* Si0.5Ge0.5(100)-(2×1):H (one H per dimer atom), etch step (*Si)2(*SiH)GeH → the surface without it + GeH2(g) (GeH2 leaving, with its neighbour's H), at the Ge that starts bonded to H at 1.54, Si at 2.40, Si at 2.41 and Si at 2.44 Å, whose 2.41 Å bond breaks, whose 2.40 Å bond breaks, whose 2.44 Å bond breaks, 1.22 nm² cell: r2SCAN+rVV10 (remark: its k-points omit Γ, so the gap may be too wide; one random arrangement of the alloy; the saddle covers only part of the step) calculated E_gap (thin slab, incl. surface states, TS) 1.65 eV
* α-cristobalite SiO2(101) at a hydroxyl coverage of 4.9 nm⁻² (one OH per silanol Si), reaction O-H* + Nb(NtBu)(NEt2)3 → O-Nb(NtBu)(NEt2)2* + HNEt2 (first ligand exchange), computational cell spanning 1.63 nm^2: HSE06-D3(BJ)//r2SCAN+rVV10 calculated thin-slab band gap including surface states before the reaction 7.76 eV, energy of the slab's highest occupied state with respect to vacuum prior to reaction -9.20 eV, lowest unoccupied orbital energy of the unreacted slab on the vacuum scale -1.44 eV, calculated energy gap of the reacted thin slab including surface states once any gaseous product has left 4.78 eV, position of the slab's highest filled level on the vacuum scale following the reaction and release of any volatile product -5.82 eV, slab LUMO energy relative to vacuum after the reaction step (any gaseous product removed) -1.04 eV
* Si(100)-(2×1), with one F on each dimer atom, etch step (*Si)2SnF2 → the surface without it + SnF2(g) (SnF2 leaving; once the site has reacted with 1 F2; Sn in place of the reacting Si atom), 1.18 nm² cell: HSE06-D3(BJ)//r2SCAN+rVV10 (remark: its k-points omit Γ, so the gap may be too wide) calculated band gap of the thin slab before the reaction step, including surface states 1.85 eV, energy of the highest occupied state of the initial slab, referenced to vacuum -7.28 eV, slab conduction band minimum (CBM) including surface states, relative to vacuum, before reaction -5.43 eV, calculated thin-slab E_gap incl. surface states after reaction and desorption of any volatile product 1.33 eV, highest occupied orbital energy ε_HOMO of the slab relative to E_vac (post-step, any volatile product removed) -7.04 eV, lowest unoccupied energy level of the slab relative to vacuum after the reaction step and removal of any gaseous product -5.71 eV
* (110) surface of germanium with every outermost atom terminated by a single hydrogen atom, etch step Cl2(g) → Cl (on a further Ge) + Cl (on the site's own Ge), with the surface's Ge-Ge and Ge-Ge parted, and Ge-H formed (the first reaction of Cl2 near the Ge-Ge chain bond of (*Ge)(*GeH)2GeH), lateral cell size: 1.36 nm²: HSE06-D3(BJ)//r2SCAN+rVV10 (remark: its k-points omit Γ, so the gap may be too wide) calculated band gap of the thin slab before the reaction step, including surface states 2.47 eV, energy of the highest occupied state of the initial slab, referenced to vacuum -5.14 eV, slab conduction band minimum (CBM) including surface states, relative to vacuum, before reaction -2.67 eV, calculated E_gap (thin slab, incl. surface states, TS) 1.38 eV, calculated electronic gap of the thin slab model with surface-bound products, counting surface states 1.65 eV
* amorphous Si2N2O with 1.7 NH2, 3.4 OH and 3.4 NH per nm², etch step (*NH)2(*O)SiF + HCl(g) → (*NH)2SiClF + *OH (HCl breaking the Si-O back bond), at the Si that starts bonded to F at 1.59, O at 1.64, N at 1.69 and N at 1.71 Å, whose 1.64 Å bond breaks, 1.18 nm² cell: HSE06-D3(BJ)//r2SCAN+rVV10 (remark: its edge-sharing tetrahedra may be unusually reactive; one patch of a glass that a learned potential made; one site of one small amorphous model; the surface is metastable, as it has a lower form) calculated electronic gap of the thin slab model with surface-bound products, counting surface states 5.25 eV
* hydroxylated MgO(111) with 13.1 bridging OH per nm², etch step *Mg + *OH + HF(g) + H2O(g) → *Mg-F + H2O(g) + H2O(g) (HF turning OH into H2O, with H2O as the proton's relay), lateral cell size: 0.91 nm²: HSE06-D3(BJ)//r2SCAN+rVV10 calculated band gap of the thin slab before the reaction step, including surface states 3.84 eV, energy of the highest occupied state of the initial slab, referenced to vacuum -4.51 eV, slab conduction band minimum (CBM) including surface states, relative to vacuum, before reaction -0.67 eV, calculated thin-slab E_gap incl. surface states after reaction and desorption of any volatile product 3.88 eV, highest occupied orbital energy ε_HOMO of the slab relative to E_vac (post-step, any volatile product removed) -4.82 eV, lowest unoccupied energy level of the slab relative to vacuum after the reaction step and removal of any gaseous product -0.94 eV
* a-Si3N4 surface at coverages of 4.3 nm⁻² for NH2 and 4.3 nm⁻² for NH, etch step (*N)2(*NH)SiF + HF(g) + H2O(g) → (*N)2SiF2 + *NH2 + H2O(g) (HF breaking the Si-N back bond (to *NH), with H2O as the proton's relay), at the silicon atom that originally has one 1.61 Å Si-F bond and 1.70, 1.78 and 1.82 Å Si-N bonds, losing the 1.70 Å bond, 1.16 nm² per cell: HSE06-D3(BJ)//r2SCAN+rVV10 (remark: its edge-sharing tetrahedra may be unusually reactive; one patch of a glass that a learned potential made; one site of one small amorphous model; the surface is metastable, as it has a lower form) calculated thin-slab E_gap incl. surface states after reaction and desorption of any volatile product 4.62 eV, highest occupied orbital energy ε_HOMO of the slab relative to E_vac (post-step, any volatile product removed) -5.87 eV, lowest unoccupied energy level of the slab relative to vacuum after the reaction step and removal of any gaseous product -1.25 eV
* clean AlN(10-10), reaction AsH3(g) → AsH2* + H* (dissociative adsorption; AsH2 goes to the Al atom and H to the N atom) at two bonded surface atoms (bare Al and bare N), 1.23 nm² cell: HSE06-D3(BJ)//r2SCAN+rVV10 (remark: its k-points omit Γ, so the gap may be too wide) calculated thin-slab band gap including surface states before the reaction 4.17 eV, energy of the slab's highest occupied state with respect to vacuum prior to reaction -6.33 eV, lowest unoccupied orbital energy of the unreacted slab on the vacuum scale -2.16 eV, calculated energy gap of the thin slab including surface states at the reaction's saddle point 3.87 eV, calculated E_gap (thin slab, incl. surface states, products adsorbed) 3.52 eV